compound, space group, system, method, remark, electron affinity χ [eV]
(11-20) Ag2BaS2 surface, "P-3m1, trigonal", 6.6 Å slab, HSE06@PBE, -, 2.62
Ga6TeSe2S3, -, ultrathin sheet, HSE06@PBE, doubtful, 3.99